First-principles data

barium thioaluminate (BaAl₂S₄), (100) surface slab, thickness: approx. 8 Å, indexing: ordered cell; GGA-PBEsol; CBM depth below vacuum: 2.76 eV